Crystal & Space group & Method & Formation enthalpy [eV per atom] \\
\hline
trigonal Ir36Zn36B (iridium zinc boride) & P3m1, #156 & DFT (r2SCAN) & -0.20 \\